DFT results

formula  symmetry  case  theory  result
tetragonal Cu1 Ta1  #123  -  WC  bulk resistivity × MFP, basal plane 4.834 10⁻¹⁶ Ω m²; out-of-plane (c-axis) ρλ product 14.25 10⁻¹⁶ Ω m²
tetragonal Ag1 Li2 Y3  #123  -  PBEsol  bulk resistivity × MFP, basal plane 12.59 10⁻¹⁶ Ω m²; out-of-plane (c-axis) ρλ product 20.87 10⁻¹⁶ Ω m²; ν_VRH 0.272; aggregate compressional wave velocity VP 4.017 km s⁻¹; speed of sound (shear waves, polycrystal) 2.248 km s⁻¹; Debye temperature from elastic constants 257.8 K
TiW2  P-3m1  -  r2SCAN  bulk resistivity × MFP, basal plane 6.846 10⁻¹⁶ Ω m²; out-of-plane (c-axis) ρλ product 7.614 10⁻¹⁶ Ω m²
hexagonal La1 Ru1  #194  -  PBEsol  bulk resistivity × MFP, basal plane 27.63 10⁻¹⁶ Ω m²; out-of-plane (c-axis) ρλ product 7.313 10⁻¹⁶ Ω m²; ν_VRH 0.380; aggregate compressional wave velocity VP 3.959 km s⁻¹; speed of sound (shear waves, polycrystal) 1.740 km s⁻¹; Debye temperature from elastic constants 201.2 K
tetragonal Al1 Cd1 Ga2 La1  #119  -  PBEsol  bulk resistivity × MFP, basal plane 20.59 10⁻¹⁶ Ω m²; out-of-plane (c-axis) ρλ product 13.71 10⁻¹⁶ Ω m²; ν_VRH 0.271; aggregate compressional wave velocity VP 4.427 km s⁻¹; speed of sound (shear waves, polycrystal) 2.479 km s⁻¹; Debye temperature from elastic constants 299.0 K
cubic O2 W1  #225  (001) plane strained biaxially by -0.5%  r2SCAN  bulk resistivity × MFP, basal plane 5.662 10⁻¹⁶ Ω m²; out-of-plane (c-axis) ρλ product 5.715 10⁻¹⁶ Ω m²; strain-induced change in total energy -0.164 meV/atom; average of the two in-plane principal stresses (tension taken as positive) 0.429 GPa
trigonal C1 Zr2  #164  with the lattice vectors of Ta2C  r2SCAN  bulk resistivity × MFP, basal plane 10.31 10⁻¹⁶ Ω m²; out-of-plane (c-axis) ρλ product 11.28 10⁻¹⁶ Ω m²
trigonal Pd1 Rh2  #164  -  PBEsol  bulk resistivity × MFP, basal plane 3.964 10⁻¹⁶ Ω m²; out-of-plane (c-axis) ρλ product 5.120 10⁻¹⁶ Ω m²
rhombohedral Ir1 Ru1  #166  -  LDA  bulk resistivity × MFP, basal plane 3.811 10⁻¹⁶ Ω m²; out-of-plane (c-axis) ρλ product 4.285 10⁻¹⁶ Ω m²
rhombohedral Au2 Ba1 Rh1  #166  with the lattice vectors of BaRhCu2  r2SCAN  bulk resistivity × MFP, basal plane 10.57 10⁻¹⁶ Ω m²; out-of-plane (c-axis) ρλ product 33.95 10⁻¹⁶ Ω m²
tetragonal Al1 Hf4  #87  -  PBEsol  bulk resistivity × MFP, basal plane 12.03 10⁻¹⁶ Ω m²; out-of-plane (c-axis) ρλ product 11.13 10⁻¹⁶ Ω m²; ν_VRH 0.293; aggregate compressional wave velocity VP 3.855 km s⁻¹; speed of sound (shear waves, polycrystal) 2.086 km s⁻¹; Debye temperature from elastic constants 254.2 K
tetragonal Au2 Ti3 W1  #123  -  r2SCAN  bulk resistivity × MFP, basal plane 9.873 10⁻¹⁶ Ω m²; out-of-plane (c-axis) ρλ product 14.44 10⁻¹⁶ Ω m²
tetragonal Ca1 Ir2 Nb2  #139  -  PBEsol  bulk resistivity × MFP, basal plane 17.87 10⁻¹⁶ Ω m²; out-of-plane (c-axis) ρλ product 15.76 10⁻¹⁶ Ω m²; ν_VRH 0.349; aggregate compressional wave velocity VP 4.803 km s⁻¹; speed of sound (shear waves, polycrystal) 2.312 km s⁻¹; Debye temperature from elastic constants 284.1 K
tetragonal As1 Au1  #139  with the lattice vectors of AuSb  PBEsol  bulk resistivity × MFP, basal plane 8.164 10⁻¹⁶ Ω m²; out-of-plane (c-axis) ρλ product 14.09 10⁻¹⁶ Ω m²
rhombohedral N1 Sn1 Y2  #166  -  PBEsol  bulk resistivity × MFP, basal plane 16.44 10⁻¹⁶ Ω m²; ν_VRH 0.249; aggregate compressional wave velocity VP 5.315 km s⁻¹; speed of sound (shear waves, polycrystal) 3.073 km s⁻¹; Debye temperature from elastic constants 373.1 K
tetragonal Cd1 Ta1 Ti1  #129  -  PBEsol  bulk resistivity × MFP, basal plane 11.11 10⁻¹⁶ Ω m²; out-of-plane (c-axis) ρλ product 38.83 10⁻¹⁶ Ω m²; ν_VRH 0.302; aggregate compressional wave velocity VP 4.220 km s⁻¹; speed of sound (shear waves, polycrystal) 2.249 km s⁻¹; Debye temperature from elastic constants 285.0 K